Calculated properties

compound; space group; system; theory; remark; formation energy [eV]
YCuAl₂; C2/m, no. 12; neutral vacant Al site (Va(Al)), 36-atom host supercell, chemical potentials taken from the elemental phases; r2SCAN+rVV10; -; 2.20
MgPbSnS3; P3m1; neutral Pb vacancy, 24-atom cell, from the pure elements; PET-OMat-S (machine-learned potential); -; 0.99
FeCoNiAl; F4̄3m, no. 216; neutral Ni antisite on the Al site (Ni(Al)), 32-atom host supercell, chemical potentials taken from the elemental phases; PBEsol; -; 1.25
LaVO₄ (lanthanum orthovanadate); I4₁/a, no. 88; neutral vacant La site (Va(La)), 48-atom host supercell, chemical potentials taken from the elemental phases; HSE06; doubtful: it includes the strain energy of another functional's geometry; 16.34
Y₆Ge₂As₃Se; P1̄, no. 2; neutral As antisite on the Ge site (As(Ge)), 36-atom host supercell, chemical potentials taken from the elemental phases; r2SCAN; -; -2.10
Sr₂AgCu₃Sb₄; P4̄m2, no. 115; neutral vacant Cu site (Va(Cu)) (4-fold site), 30-atom host supercell, chemical potentials taken from the elemental phases; SevenNet-l3i5 (machine-learned potential); -; 0.15
BaYB₁₂; P4/mmm, no. 123; neutral Y self-interstitial (Yᵢ), 28-atom host supercell, chemical potentials taken from the elemental phases; WC; doubtful: it includes the strain energy of another functional's geometry; 4.24
GaAl₂P₂As; Cm, no. 8; neutral vacant As site (Va(As)), 36-atom host supercell, chemical potentials taken from the elemental phases; MACE-MPA-0 (machine-learned potential); -; 3.22
SrCuBiSe₃; P1̄, no. 2; neutral Bi antisite on the Sr site (Bi(Sr)), 36-atom host supercell, chemical potentials taken from the elemental phases; PBEsol; -; 4.12
Ta3NbCo12; P-6m2; neutral Ta vacancy (site 2 of 2), 48-atom cell, from the pure elements; PBEsol; -; 5.27
Ta₂W₂S₇Te; P3m1, no. 156; neutral Te antisite on the S site (Te(S)) (site 3 of 7), 36-atom host supercell, chemical potentials taken from the elemental phases; HSE06+D3(BJ); doubtful: it includes the strain energy of another functional's geometry; 0.99
La2Rh3AlSi4; P-4m2; neutral Si vacancy (site 2 of 3), 30-atom cell, from the pure elements; WC; doubtful: it includes the strain energy of another functional's geometry; 2.23